Computed values

## K₂EuSiSe₅ (space group #14)
r2SCAN+rVV10 results
electron effective mass along an axis tilted 2 degrees from [101]: 0.77 m0
electron effective mass along an axis tilted 14 degrees from [10−1]: 5.1 m0
electron effective mass along b: 6.4 m0

## Mg3Zn2Al (space group Fd-3m)
r²SCAN results
interband ε_2 at 0.5 eV: 193
interband ε_2 at 0.75 eV: 95
interband ε_2 at 1 eV: 69
interband ε_2 at 1.25 eV: 55
interband ε_2 at 1.5 eV: 45
interband ε_2 at 2 eV: 25

## Gd3PdAl3Ge2 (space group P-62m)
r²SCAN results
Gd 5d PDOS at E_F (states/eV/Gd atom): 0.52
Gd 4f PDOS at E_F (states/eV/Gd atom): 0.033
Pd 4d PDOS at E_F (states/eV/Pd atom): 0.26
Al 3p PDOS at E_F (states/eV/Al atom): 0.23
Ge 4s PDOS at E_F (states/eV/Ge atom): 0.030
Ge 4p PDOS at E_F (states/eV/Ge atom): 0.15

## RbOH·H₂O (space group #36)
HSE06 results
calculated VBM–CBM gap: 6.14 eV

## PbMgBr₄ (space group #10)
r2SCAN+rVV10 results
effective mass of holes at 4° to the c-axis: 0.53 m0
hole effective mass along the b axis: 1.6 m0
hole effective mass at 4° from the normal to the bc plane: 2.2 m0

## LaPt2In (space group P63/mmc)
r²SCAN results
magnitude of e²qQ/h at the In site: 311 MHz
highest nuclear quadrupole resonance frequency of indium: 51.8 MHz

## AgCuIn2Se4 (space group I-42m)
HSE06 + SOC results
conduction-band effective mass: 0.09 m0

## LaMg2Ru (space group Cmcm)
r²SCAN results
average La Bader charge: 1.03 e
average Mg Bader charge: 1.08 e
average Ru Bader charge: -3.20 e